r2SCAN meta-GGA run on rhombohedral Pb2ZrTiO6 [R3m], Li incorporated on the Zr sublattice finished: d_min(Li–O), q = -1 = 1.88 angstrom, off-center displacement of Li (charge state -1) = 0.30 angstrom, d_min(Li–O), q = -3 = 1.98 angstrom, off-center displacement of Li (charge state -3) = 0.04 angstrom